Calculated properties

We ran RPBE on monoclinic CrNaO₂ (C2/m) (at 8 GPa) and found that its maximum local spin moment is 2.679 μ_B.